DFT results

Q: What does r2SCAN+U give for Ba4MnRuO8 (Cmmm)?
A: The average atomic basin volume of barium from Bader analysis is 23.1 Å³, the average atomic basin volume of manganese from Bader analysis is 7.8 Å³, the average atomic basin volume of ruthenium from Bader analysis is 9.7 Å³ and the average atomic basin volume of oxygen from Bader analysis is 13.3 Å³.